Task: estimate the WC result for ordered RhSn₁.₅Ge₀.₅ (Fmm2) (constrained to the Rh₂InSn₃ lattice).
Answer: electronic density of states near the Fermi level (within about 0.2 eV) 0.440 states/eV per atom

Task: estimate the TPSS result for calcium aluminum fluoride (CaAlF₆) (Fm-3m).
Answer: electronic density of states near the Fermi level (within about 0.2 eV) 1.444 states/eV per atom